First-principles data

SnS-type monolayer PbGeSe2 with Ge and Se in the upper half and Pb and Se in the lower half, energy-minimized from a polar starting model by LDA (remark: not checked against measurements) => lattice constant along the armchair direction 4.283 Å, in-plane lattice constant along zigzag 4.082 Å, height difference h between the uppermost and lowermost atomic planes 2.74 Å, polar shift of the metal sublattice along the armchair direction 0.263 Å, in-plane electric polarisation (P_2D) 238 pC/m, electrostatic potential step ΔV (upper minus lower vacuum) -0.915 V